Simulation summary

rhombohedral lithium indium telluride (space group No. 166) was studied in SevenNet-l3i5 (machine-learned potential), where its bulk modulus equals 31 GPa.
Within GGA-PBEsol, cubic PdCs2F6 (space group No. 225) (at the lattice parameters of Rb2PdF6) is found to have a mean electron mass of 2.47 electron masses.
Within SevenNet-0 (machine-learned potential), Pb2ZrTiO6 (space group P4mm) is found to have an energy relative to the Pmm2 structure of -9.30 meV/atom.
Within PET-OMat-S (machine-learned potential), tetragonal ordered Sc0.5Al0.5N (space group No. 123) (+1% [100] uniaxial strain) is found to have a lowest optical phonon at the zone centre (negative if imaginary) of 133.7 cm⁻¹.